compound, space group, case, theory, volume per atom [A^3/atom]
AlTe, Fm-3m, uniaxial strain ε = -0.75% along [001], PET-OMAD-S (machine-learned potential), 24.0
Bi₂PbSnO₆, R-3, -, PET-MAD-S 1.6 (machine-learned potential), 16.3
VTiSiC₃, P3m1, at 6 GPa, BEEF-vdW, 11.4
Ti₃TeS₅, Cm, -, HSE06+D3(BJ), 19.3